PBEsol ΔSCF on r2SCAN+rVV10 geometries gives a C atom (in C6H16NSi; bonded to 2 H, N and C; one of 2 alike) of the adsorbed product of the step O-H* + SiMe3(NEt2) → O-SiMe2(NEt2)* + CH4 on non-crystalline SiO2 carrying 4.1 OH per nm² of surface (coverage 0.69 per nm²) (remark: its lab check passed, but had no case like this; one small patch, and a learned potential made the glass; the surface is metastable, as it has a lower form; the product may have lower forms) a C 1s binding energy (referenced to the vacuum level of the adsorbate-free surface, calibrated to one measured line) of 291.03 eV.
HSE06 ΔSCF on r2SCAN+rVV10 geometries predicts that a C atom (bonded to 2 H, C and Ga, and to Hf of the surface) of intact adsorbed GaEt3 on clean monoclinic HfO2(-111) slab (coverage 0.76 per nm²) (remark: its lab check passed, but had no case like this) has a C 1s binding energy (referenced to the vacuum level of the adsorbate-free surface, calibrated to one measured line) of 288.78 eV.
r2SCAN ΔSCF on r2SCAN+rVV10 geometries predicts that a C atom (in C5H5; bonded to H and 2 C, and to Ru of the surface; C-C 1.43 to 1.47 Å, C-surface Ru 2.24 Å; one of 3 alike) of the adsorbed product of the step RuCp2 → Ru(C5H5)* + C5H5* on (0001) face of ruthenium with 25% of its hcp hollows filled by oxygen in a 2×2 superstructure (coverage 0.99 per nm²) (remark: its lab check passed, but had no case like this; the product may have lower forms) has a C 1s binding energy (referenced to the Fermi level, calibrated to one measured line) of 283.98 eV.
r2SCAN ΔSCF on r2SCAN+rVV10 geometries predicts that a C atom (in C6H13S; bonded to 3 H and C) of reacted HexSH (split into C6H13S (on Mo) and H (on Mo)) on bare Mo(110) (coverage 0.89 per nm²) (remark: its lab check passed, but had no case like this; other products may be lower) has a C 1s binding energy (referenced to the Fermi level, calibrated to one measured line) of 284.76 eV.